Calculated properties

Q: What does optB88-vdW//rev-vdW-DF2 give for HCOOH(ads) → HCO(ads) + OH(ads) on Cp-precovered Rh(111) (1.3 (Cp) per nm²) (supercell area of 1.57 nm²) (remark: the same calculation in rev-vdW-DF2 missed its lab check on clean surfaces' barriers; the clean surface's cell may differ in width)?
A: The ΔETS relative to the clean surface (gas-phase reference for both) is -0.20 eV.